Computed values

GGA-PBEsol gives tetragonal LaBiScAlO6 (space group I-4, tetragonal) a hole effective mass (harmonic mean over directions) of 1.199 m0.